DFT results

monoclinic Ga₂O₃, scandium at the gallium position (ScGa), 4i Wyckoff site, 6 O neighbours, mean distance 2.00 Å, chemical potentials set to the elemental phases by HSE06 (remark: a hybrid suits this metal reservoir poorly; not checked against measurements) => E_form (EF at midgap) -4.26 eV, defect charge state q (EF at midgap) 0.00 e, E_f(q = 0, EF = E_VBM) -4.26 eV
reaction of adsorbed Ti(CH₃)Cl₃ with adsorbed H to give adsorbed Ti(CH₃)Cl₂ and adsorbed HCl on Al-terminated γ-TiAl(110) by rev-vdW-DF2 (remark: this method puts whole depositions too far uphill) => reaction energy relative to isolated adsorbed species, without coadsorbate interactions 2.13 eV
the gas-phase reaction MoHBr4 → MoBr3 + HBr by transition-state theory on PBE0-D3(BJ) (remark: not checked against measurements; the products need a change of spin) => log10 of the HPL rate constant k∞ in s⁻¹ at 200 °C 2.2, log10 of the HPL rate constant k∞ in s⁻¹ at 300 °C 4.3, log10 of the HPL rate constant k∞ in s⁻¹ at 400 °C 5.7
Ce-substituted Pca2₁ HfO₂, 12.5% of cation sites, (001) thin film under +2% biaxial strain, one quasirandom Hf₂₈Ce₄O₆₄ supercell by LDA (remark: not checked against measurements) => a-axis length 5.322 Å, b-axis length 5.133 Å, c 4.990 Å
bare Al(111), surface Al atom (bonded to 7 Al, and to Si of the adsorbate; 0.3 Å above the adsorbate-free surface's top heavy atom) beside the adsorbed product of the step SiMe3(NMe2) → SiMe3* + NMe2*, coverage 0.91 per nm² by r2SCAN on r2SCAN+rVV10 geometries (remark: the product may have lower forms) => ground-state Bader charge of Al 0.57 e, Al Bader charge (core-hole state, incl. hole charge) -1.06 e
α-cristobalite SiO₂(101) with 4.9 Q3 silanols per nm² before adsorption, after taking up 2.5 HF per nm², surface unit cell of 1.63 nm² by r2SCAN+rVV10 => avg. Bader partial charge prior to modification, surface Si binding 1 added F 3.35 e, post-modification mean Bader charge of surface Si bound to 1 added F 3.37 e, mean Si–O back-bond length before modification, for back bonds that stay intact, surface Si bonded to 1 of the added F 1.619 Å, average length of the unbroken Si–O back bonds after surface modification, for surface Si atoms with 1 added F attached 1.606 Å
a-InGaZnO₄ model prepared by cooling at 270 K/ps, O atom (neighbours Ga at 1.80 Å (which has 4 O), Ga at 1.88 Å (5 O), In at 2.05 Å (6 O)), defect-free quenched configuration #4, spectral broadening 1 eV, measured ZnO peak used as the energy calibration standard by r2SCAN with half a core hole (remark: not checked against measurements; a learned potential made the glass) => peak absorption cross section at the oxygen K edge (1st peak out of 3) 1.19 Mb, peak absorption cross section at the oxygen K edge (2nd peak out of 3) 0.89 Mb, σ_peak (O K-edge XAS, peak 3 of 3) 0.50 Mb
monoclinic HfO₂, nitrogen at the oxygen position (NO), charge +2, at a 3-fold site of O, C1 symmetry, atom: the defect's N, with 1 O and 2 Hf as neighbours by r2SCAN => on-site force constant along the stiffest axis (all other atoms fixed) 30.0 eV/Å², intermediate principal value of the onsite force-constant tensor Φii (all other atoms clamped) 17.5 eV/Å², smallest eigenvalue of the on-site force-constant matrix with all other atoms held fixed 6.21 eV/Å²
fluorinated monoclinic ZrO2(-111), with 18.0 F per nm², etch step *ZrF4 + *O + HF(g) + HF(g) → *ZrF4-F + *O-H + HF(g) (HF splitting its H-F bond over ZrF4 and O, with a second HF as the proton's relay), at a site with one Zr that starts bonded to O at 1.97, O at 1.99, O at 2.24, F at 2.02, F at 2.07, F at 2.16 and F at 2.36 Å, 1.33 nm² cell by HSE06-D3(BJ)//r2SCAN+rVV10 (remark: not checked against measurements; the surface is metastable, as it has a lower form) => E_coads (both molecules before reaction, negative when bound) -1.14 eV, net energy change from isolated reactants to isolated products 0.52 eV, E(adsorbed products) − E(separated reactants) 0.10 eV, desorption energy of the gas-phase product 0.42 eV
a single Pt adatom on bare GaN(10-10) by PBEsol (remark: the same calculation in r2SCAN+rVV10 missed its lab check on metal adatoms) => adatom adsorption energy E_ads (gas-phase atom as zero, negative if bound) -4.233 eV
Nb1 P1 in I4₁md, free-standing 1.21 nm diameter [100] nanowire, 24 atoms per unit cell, composition Nb₁₂P₁₂, T = 300 K, transport along the wire axis by PBEsol on rescaled r2SCAN geometries (remark: not checked against measurements) => Sharvin conductance 5.90 G₀, area-normalized ballistic conductance 0.404 ×10¹⁵ S/m², per-area ballistic conductance ratio (G/A)/(G/A)_bulk 6.26, (σ/τ)/(σ/τ)_bulk at equal constant τ 3.14, percentage of ballistic conductance carried by majority-spin electrons 61 %
Al1 Ni1 in Pm-3m, uniaxial tension along [111] superimposed on a constant hydrostatic pressure of 8 GPa, other stress components relaxed, stress and strain relative to the hydrostatic state by PBEsol (remark: not checked against measurements; in r2SCAN an instability sets in before the peak) => ideal tensile strength σ_ideal at the first Cauchy stress maximum 28.5 GPa, ε_eng at peak tensile stress 25 %
adsorbed HCl on Si-terminated CoSi₂(111) carrying 8.1 pre-adsorbed Cl per nm², 1.12 nm² surface supercell by optB88-vdW//rev-vdW-DF2 (remark: the same calculation in rev-vdW-DF2 missed its lab check on clean surfaces; the surface itself rearranges) => adsorbate binding energy (negative = attractive) -0.18 eV, change in adsorbate binding energy from the clean surface (positive = weakened, negative = strengthened) 0.07 eV
Na–Pd pair (neutral atoms, isolated), b = 0 trajectory on the lowest electronic state found, as a function of relative translational energy by scalar-relativistic CCSD(T) (remark: not checked against measurements) => minimum interatomic separation R_min in a collision at 1 eV 1.871 Å, minimum interatomic separation R_min in a collision at 3 eV 1.706 Å, minimum interatomic separation R_min in a collision at 10 eV 1.462 Å, minimum interatomic separation R_min in a collision at 30 eV 1.227 Å, minimum interatomic separation R_min in a collision at 100 eV 0.961 Å, minimum interatomic separation R_min in a collision at 1000 eV 0.4981 Å
wurtzite AlN with 16.7% Mg and 16.7% Si on the cation sublattice, (0001) thin film under +3% biaxial strain, one quasirandom Al₃₂Mg₈Si₈N₄₈ supercell by r2SCAN+rVV10 => effective coordination number around N 3.6, mean bond length around N 1.893 Å
formation of the B(PH₃)⁺/H⁻ ion pair in electron collisions with free BH(PH₃) molecules by CCSD(T)//ωB97X-D3(BJ) (remark: not checked against measurements) => thermochemical threshold at 0 K 9.77 eV
vacant O site near the interface of orthorhombic-phase Hf₀.₅Zr₀.₅O₂(100) on amorphous SiO₂, 0.7 Å into the orthorhombic Hf0.5Zr0.5O2 from interface 1, total charge +2, reaction: H in the O vacancy + H on a nearby anion → the vacancy + H2 by r2SCAN + harmonic transition-state theory (remark: one path at one site in one model; only H's modes are counted; no tunnelling; not checked against measurements) => forward H/D kinetic isotope effect at 125 °C 3.1, forward H/D kinetic isotope effect at 400 °C 2.2, KIE (kH/kD) of the reverse reaction at 125 °C 2.4, KIE (kH/kD) of the reverse reaction at 400 °C 2.1
monoclinic As₂Se₃, indium at the arsenic position (InAs), site 4e (3 × Se, mean bond length 2.42 Å) by r2SCAN+rVV10 (remark: a lower state may be missing) => number of unpaired electrons in the -1 charge state 1, number of unpaired electrons in the -2 charge state 0.0, local magnetic moment on the In atom in charge state -1, within its PAW sphere 0.24 μ_B
Cu2O(100) with 5.6 bridging OH per nm² (a model of copper's native oxide), reaction [C2H5O]* + Ru(EtCp)2 → EtCp* + [C2H5O]Ru(EtCp) (Ru(EtCp)2 = bis(ethylcyclopentadienyl)ruthenium) at a full inhibitor layer of ethanol (bound by EtOH + OH* → C2H5O* + H2O; 5.6 per nm²), less one molecule per cell,, 1.43 nm² cell, gas at 10 Pa by transition-state theory on r2SCAN+rVV10 (remark: not checked against measurements; from a constrained structure, not a true saddle; the final products' energy is unknown; with estimated vibrations) => log10 of net reaction events per site per second at 150 °C, disregarding competing reactions -44.4, log10 of net reaction events per site per second at 250 °C, disregarding competing reactions -36.0, log10 of net reaction events per site per second at 350 °C, disregarding competing reactions -30.2
a-Al₂O₃ with a surface OH coverage of 7.2 per nm², reaction O-H* + AlMe2(OiPr) → O-AlMe2* + iPrOH (AlMe2(OiPr) = isopropoxodimethylaluminium), 1.11 nm² periodic slab, gas held at 10 Pa by transition-state theory on r2SCAN+rVV10 (remark: this method missed its lab check on sticking probabilities; an unconfirmed saddle; includes a surface proton's move; one patch of a glass that a learned potential made; the slab has a lower form; with estimated vibrations) => log10 of net reaction events per site per second at 150 °C, disregarding competing reactions 4.4, log10 of net reaction events per site per second at 250 °C, disregarding competing reactions 4.3, log10 of net reaction events per site per second at 350 °C, disregarding competing reactions 4.3, log10 of net reaction events per site per second at 450 °C, disregarding competing reactions 4.3
perovskite SrTiO3 with 1 Zn for Sr in 4 formula units, stress-free, space group Pm by HSE06 on r2SCAN+rVV10 geometries (remark: not checked against measurements) => computed energy gap 3.93 eV
unsupported (010) nanosheet comprising 6 cationic layers of orthorhombic Pca21-Hf₀.₅Zr₀.₅O₂, [001] polar axis, Hf and Zr on alternating atomic planes, pristine surfaces by r2SCAN+rVV10 (remark: not checked against measurements) => mean d(M–O_2c) at the surface 1.98 Å, mean Bader charge of 2-coordinate oxygen at the surface -1.23 e, mean d(M–O_4c) at the surface 2.22 Å, mean Bader charge of 4-coordinate oxygen at the surface -1.37 e
first transition state (TS1) along the pathway by which HF breaks the Si–O bond of Si(OH)₃-OSi(OSiH₃)₃ (a cluster representing SiO₂) in water, 3 further explicit waters, etchant at 1 mol/L, associative path; at this point: Si-F forms and 3 H transfers by ωB97M-V/SMD//B3LYP-D4 => Wiberg bond index (WBI) for the Si-O bond to the departing group 0.61, q_IAO(central Si) 1.90 e, q_IAO(leaving O) -1.02 e, WBI of the forming Si–F bond 0.25
4H-SiC, fluorine–boron defect pair (Fᵢ–B_{C}), 4H polytype, charge +1, spin 1/2, on the quasi-cubic site of C, about Cs symmetry, nucleus: Si with 1 F at 1.68 Å and 3 C at 1.82 to 1.84 Å, 2.96 Å from the atom with the most spin by HSE06 (remark: the isotropic part lacks core polarization) => weakest principal silicon-29 hyperfine coupling -4.26 MHz, ²⁹Si hyperfine parameter A2 (principal values ordered by magnitude) -4.45 MHz, ²⁹Si A-tensor eigenvalue of greatest magnitude -8.69 MHz
*Ru(CH₂CCH₂) → *Ru + *CH₂CCH₂ on Ru(0001) by harmonic transition-state theory on optB88-vdW//rev-vdW-DF2 (remark: the same calculation in rev-vdW-DF2 missed its lab check on barriers) => log10(kf/s⁻¹) at 200 °C 11.1, log10(kf/s⁻¹) at 300 °C 11.5, log10(kf/s⁻¹) at 400 °C 11.8, log₁₀(k_−1/s⁻¹), reverse step, per site with θ = 1 for each reacting adsorbate, T = 300 °C 10.3
gaseous MoMeCl5, name: pentachloro(methyl)molybdenum by ωB97M-V//ωB97X-D3(BJ) => Cl 3p contribution to the orbital from which the electron is removed in vertical ionisation 79 %, Mo 4d contribution to the orbital from which the electron is removed in vertical ionisation 10 %, C 2p contribution to the orbital from which the electron is removed in vertical ionisation 7 %, r_rms of the orbital vacated on vertical ionisation 1.9 Å
wurtzite AlN with 8.33% Mg and 8.33% Hf on the cation sublattice, (0001) thin film under -1% biaxial strain, one quasirandom Al₄₀Mg₄Hf₄N₄₈ supercell by PBEsol (remark: not checked against measurements) => a-axis length 3.148 Å, c 5.043 Å
unsupported (001) nanosheet comprising 6 cationic layers of orthorhombic Pca21-Hf₀.₅Zr₀.₅O₂, polar axis c, Hf and Zr in alternate planes, 1×2 cell, with 2 × (OH⁻ added on the positive face and H⁺ added on the negative face), doped with 2 Gd for Hf and 1 O vacancy per 53 Å² cell, dopants in the outermost cation layer at the polarization's positive face by r2SCAN+rVV10 (remark: not checked against measurements; includes a lasting rearrangement of the host; sensitive to the arrangement of H; the k-mesh can miss a band edge; 4f levels left out) => ionization potential (IP) on the positive-polarization side 6.50 eV, ionization energy (IE) at the face with negative polarization charge 5.52 eV, electron affinity E_vac − EC on the side with positive bound polarization charge 2.67 eV, electron affinity of the negative polar surface 1.68 eV, computed energy gap (counting any surface states) 3.83 eV
hawleyite (CdS), oxygen at the sulfur position (OS) by DD-RSH-CAM => highest stable charge q 2 e, minimum stable charge state 0.00 e
InP (F-43m) at 6.25% Te occupancy of the P site (1.2×10²¹ Te atoms per cm³), ordered doping with neutral centers, lattice parameters constrained to undoped r2SCAN+rVV10 values, excluding spin-orbit coupling by HSE06 on r2SCAN geometries (remark: this method missed its lab check) => optical bandgap increase with EF raised rigidly in the undoped host bands to give the same electron count 1.220 eV, optical mass for the same number of electrons added to the frozen bands of the undoped host 0.293 m0, unscreened Drude plasma frequency of the pure host with equivalent rigid-band electron doping 2.40 eV
the reaction CH3CCH* → CH3CC* + H* on Al-terminated RuAl(100) by optB88-vdW//rev-vdW-DF2 (remark: the same calculation in rev-vdW-DF2 missed its lab check; the program warned about an electronic state) => Ea from the adsorbed reactant 1.06 eV
polar orthorhombic (Pca21) ZrO2 with Sb on 12.5% of the cation sites and compensating vacancies on 3.12% of the O sites, stress-free, one quasi-random Zr28Sb4O62 cell, single domain, axis 1 the long one and 3 along the polarization as counted from fluorite by HSE06 (remark: not checked against measurements; uncertain, as one strain is very soft) => d31 -0.2 pm/V, d32 -9.7 pm/V, d15 -9.6 pm/V, d24 2.9 pm/V